a-In-Zn-O (cation ratio In:Zn = 1:1), In atom (bonded to 4 O and 1 H; to 5 O without the defect; 1.84 Å from the defect) at interstitial H (charge -1; as H on metal; nearest metals Zn at 1.7 Å, In at 1.8 Å, In at 3.1 Å, Zn at 3.1 Å and In at 3.3 Å)
functional: DFT (r2SCAN)
remark: such values missed their lab check, which had only other elements; a learned potential made the glass; usually not the lowest form at this charge; includes a lasting rearrangement of the glass
quadrupole coupling C_Q of ¹¹⁵In: 119 MHz
field-gradient asymmetry η: 0.86

bare Mo(110), reaction Hf(OiPr)4 → C12H27HfO4* + H* (by C-H scission; Hf(OiPr)4 = tetraisopropoxohafnium), 1.54 nm² cell
functional: r²SCAN+rVV10
remark: this method missed its lab check on barriers
activation barrier (from the adsorbed state): 0.63 eV
transition-state energy (relative to the separated reactants): -3.09 eV

intermediate of the gas-phase ligand exchange Cu(Me-amd) + Zn(C2H5)2 → Cu(C2H5) + Zn(Me-amd)(C2H5), singlet, with both the old and the new bonds; Me-amd: N,N'-dimethylacetamidinate
functional: PBE0-D3(BJ)//ωB97X-D3(BJ)
remark: not checked against measurements
enthalpy at 298 K relative to the separated reactants: -192.6 kJ/mol

α-cristobalite SiO2(101) with 4.9 single silanols per nm², after replacing 2.5 OH per nm² by F, 1.63 nm² cell
functional: r²SCAN+rVV10
mean Bader charge (added F bonded to 1 Si): -0.86 e
mean F-Si bond length (added F bonded to 1 Si): 1.573 Å

alpha-GeTe (R3m), interstitial Ag
functional: r²SCAN+rVV10
distance from the Ag atom to its nearest neighbour, Ge (charge -1): 2.49 Å

amorphous In-Ga-Zn-O (In:Ga:Zn = 1:3:2), O atom (bonded to 3 Ga and 1 Zn; 3.37 Å from the defect) at an O vacancy holding two H (charge 0; as two H on metals; the missing O was bonded to 2 Ga and 1 Zn; nearest metals Ga at 1.7 Å, Zn at 2.0 Å, Ga at 2.0 Å, Ga at 3.1 Å and In at 3.4 Å)
functional: LAK on r²SCAN geometries
remark: such values missed their lab check; a learned potential made the glass
quadrupole coupling C_Q of ¹⁷O: -1.08 MHz

cubic Ag (No. 225), In_Ag–Pd_Ag defect pair, cell with 108 lattice sites, actual separation 5.04 Å, nominal site separation 5.03 Å, 2 mutual host neighbours
functional: RPBE on rescaled r²SCAN geometries
remark: the same calculation in r2SCAN missed its lab check on indium's pairs in Cu and Ag; may not be converged with the k-mesh
binding energy (positive if they attract): -0.018 eV

gaseous ZrClBr3, name: tribromochlorozirconium
functional: CCSD(T)//ωB97X-D3(BJ)
vertical ionization energy: 10.90 eV

the gas-phase reaction CH3CH(CH3)OH → CH3CHCH2 + H2O
functional: ωB97M-V//PBE0-D3(BJ)
remark: this method missed its lab check on main-group barriers
activation enthalpy at 298 K (one step): 264.4 kJ/mol

cubic WN (No. 221), Cu substituting for W
functional: optB86b-vdW on r²SCAN geometries
remark: not checked against measurements
solution energy (against bulk Cu and bulk W): 3.11 eV

alpha-Al$_2$O$_3$, N–H defect pair ($\mathrm{N_{O}}$–$\mathrm{H_{i}}$), charge 0, C1 symmetry, atom: the defect's H, with 1 N as neighbours
functional: DFT (r2SCAN)
distance H···O (to the nearest acceptor that the N-H faces): 1.87 Å
distance N···O (to the nearest acceptor that the N-H faces): 2.69 Å
angle N-H···O (to the nearest acceptor that the N-H faces): 135 degrees

bare TiO$_2$ anatase (101), etch step (*Cl)2(*O)(*OH)TiCl2 → the surface without it + TiCl4(g) (TiCl4 leaving; once the site has reacted with 4 HCl), 1.16 nm² slab cell
functional: r²SCAN+rVV10
zero-point correction to the reaction energy (to the separated products): 0.01 eV

CH3NH2 adsorbed on Si-terminated TiSi(210) (axes b < c < a)
functional: optB88-vdW//rev-vdW-DF2
remark: the same calculation in rev-vdW-DF2 missed its lab check
adsorption energy (negative if bound): -1.41 eV
formation energy (against CH4(g), NH3(g) and H2(g)): -0.38 eV

tetragonal (P42/nmc) ZrO2 with uncompensated vacancies on 3.12% of the O sites, clamped to the polar phase's (001) plane at 0% biaxial strain, in its own lowest orientation, Zr32O62 cell
functional: DFT (r2SCAN)
remark: the same calculation in r2SCAN+rVV10 missed its lab check
mean static permittivity (at fixed strain): 57.8
static permittivity normal to the film (at fixed strain, with its fourfold axis in the film's plane): 78.2
lowest principal static permittivity (at fixed strain): 18.1
middle principal static permittivity (at fixed strain): 75.3
highest principal static permittivity (at fixed strain): 80.0

clean Ru(0001), reaction Hf(NMe2)4 → C8H23HfN4* + H* (by C-H scission; Hf(NMe2)4 = tetrakis(dimethylamido)hafnium) at a full inhibitor layer of hexafluoroacetylacetone (enol) (bound by Hhfac → C5HO2F6* + ½ H2; 2.5 per nm²), in-plane cell area 1.57 nm²
functional: r²SCAN+rVV10
remark: the inhibitors move aside, over an unknown barrier
Bader charge of the reacting Ru atom at the transition state: 0.04 e
Bader charge of the reacting C atom at the transition state: 0.56 e
Bader charge of the reacting H atom at the transition state: -0.15 e

orthorhombic Zn$_4$Pt$_4$La$_3$ (No. 71), r2SCAN-relaxed structure, a < b < c
functional: LAK + Boltzmann transport with a constant relaxation time
remark: the same calculation in r2SCAN missed its lab check on Hall coefficients for a constant mean free path; the mean Hall coefficient's sign depends on the scattering that is assumed; so anisotropic that a polycrystal's value can lie far from the mean
ordinary weak-field Hall coefficient at 295 K (negative if electron-like) (field along a): 5.88 ×10⁻¹⁰ m³/C
ordinary weak-field Hall coefficient at 295 K (negative if electron-like) (field along b): -0.967 ×10⁻¹⁰ m³/C
ordinary weak-field Hall coefficient at 295 K (negative if electron-like) (field along c): -0.404 ×10⁻¹⁰ m³/C
ordinary weak-field Hall coefficient at 295 K (negative if electron-like) (averaged over directions): 1.50 ×10⁻¹⁰ m³/C

isolated neutral Rh–Tl atom pair, lowest potential curve found, separated-atom asymptote set to zero
functional: scalar-relativistic PBE0
remark: not checked against measurements
interaction energy (0.4 Å apart): 8149.3 eV
interaction energy (0.45 Å apart): 5682.8 eV
interaction energy (0.5 Å apart): 4082.6 eV
interaction energy (0.6 Å apart): 2260.3 eV
interaction energy (0.7 Å apart): 1304.6 eV
interaction energy (0.8 Å apart): 768.0 eV

diamond cubic Si (Fd-3m), C on Si's site next to Pt on Si's site, charge -1, spin 1/2, about Cs symmetry
functional: hybrid DFT (HSE06)
net spin on all the C atoms: 0.02 electrons
net spin on all the Pt atoms: 0.25 electrons
net spin on all the Si atoms: 0.72 electrons

CO on hydroxyl-covered wurtzite ZnO (10-10) with μ1-OH, bridging OH and H$_2$O densities of 3.0, 3.0 and 3.0 nm⁻², respectively, associative (non-dissociative) adsorption at 0.75 nm⁻²
functional: r²SCAN+rVV10
remark: not checked against measurements; at best metastable, as a reacted form is lower in r2SCAN+rVV10
adsorption energy (negative if bound): -0.23 eV

a-In-Ga-O (cation ratio In:Ga = 3:1), O atom (bonded to 3 In and 1 Ga; 2.88 Å from the defect) at an O vacancy holding two H (charge 0; as two H on metals; the missing O was bonded to 2 In and 2 Ga; nearest metals Ga at 2.1 Å, In at 2.1 Å, Ga at 2.2 Å, In at 2.5 Å and Ga at 3.3 Å)
functional: LAK on r²SCAN geometries
remark: such values missed their lab check; a learned potential made the glass
quadrupole coupling C_Q of ¹⁷O: 3.27 MHz

monoclinic Ga$_2$O$_3$, F interstitial
functional: DFT (r2SCAN)
distance from the F atom to its nearest neighbour, Ga (charge -1): 1.97 Å

a-InGaZnO$_4$ (cooling rate 3 K/ps), O atom (bonded to 3 In; 3.98 Å from the defect) at interstitial H (charge +1; as a hydroxyl; nearest metals Ga at 2.3 Å, Ga at 2.7 Å, In at 2.8 Å, Zn at 2.9 Å and In at 3.0 Å)
functional: DFT (r2SCAN)
remark: such values missed their lab check; a learned potential made the glass; includes a lasting rearrangement of the glass
quadrupole coupling C_Q of ¹⁷O: 4.70 MHz
field-gradient asymmetry η: 0.53

monoclinic HfO$_2$, Te substituting for O, at the O site with 4 Hf neighbors (average distance 2.20 Å), spin moment 0 μB in the +4 charge state and 1 μB in the +3 charge state
functional: hybrid DFT (HSE06)
remark: it has rearranged away from the named sites; one charge is never the lowest (negative U); an unsure charge correction; such values missed their lab check
relaxation energy (charge +4, from the geometry of charge +3): 1.58 eV
Huang Rhys factor (charge +4, from the geometry of charge +3): 45
effective phonon energy (charge +4, along the +4/+3 configuration coordinate): 31 meV
relaxation energy (charge +3, from the geometry of charge +4): 1.44 eV
Huang Rhys factor (charge +3, from the geometry of charge +4): 49
effective phonon energy (charge +3, along the +4/+3 configuration coordinate): 25 meV

Mo2N (I41/amd), W migration by the interstitial mechanism
functional: DFT (r2SCAN)
Bader charge of W (at the transition state): 0.43 e
magnetic moment of W (at the transition state): 0.0 μB
relaxation volume (at the transition state): 23.4 Å³
shortest W-N distance (at the transition state): 2.04 Å
shortest W-Mo distance (at the transition state): 2.30 Å